| formula | theory | remark | reaction energy (each species adsorbed separately) [eV] |
|---|---|---|---|
| reaction MoCpN(CO)* → MoCp(CO)* + N* on Mo(110) | optB88-vdW//rev-vdW-DF2 | this method puts whole depositions too far uphill; close to its periodic image, so may depend on the cell's size | 0.63 |
| the reaction Ru(cyclo[CH2CHCHCHCHCH])* → Ru* + cyclo[CH2CHCHCHCHCH]* on Ru(0001) | RPBE//rev-vdW-DF2 | this method puts whole depositions too far uphill | -0.35 |